DFT results

Compound & Space group & Theory & m_e* [m_e] \\
\hline
PbCdSTe & R3m & DFT (PBE) & 0.19 \\